Computed values

baddeleyite (ZrO2), Si substitutional on Zr neighboring an O interstitial, charge +1, spin 1/2, about C1 symmetry, nucleus: Zr with 8 O at 2.04 to 2.71 Å, 2.71 Å from the atom with the most spin by PBEsol on HSE06 geometries (remark: the isotropic part is numerically unsure by about 3 MHz; the isotropic part lacks core polarization) -> ⁹¹Zr isotropic hyperfine coupling constant 1.40 MHz
HfZrO4 (Pc), C on O's site next to Sc on Hf's site, polar orthorhombic phase, Hf and Zr in alternate (001) planes, charge +2, spin 1/2, on the O site with 1 Hf and 2 Zr at a mean 2.11 Å, about C1 symmetry, nucleus: Zr with 6 O at 2.02 to 2.35 Å and 1 C at 2.22 Å, 2.22 Å from the atom with the most spin by DD-PBE0 on HSE06 geometries (remark: the isotropic part is numerically unsure by about 3 MHz; the isotropic part lacks core polarization) -> ⁹¹Zr isotropic hyperfine coupling constant 1.86 MHz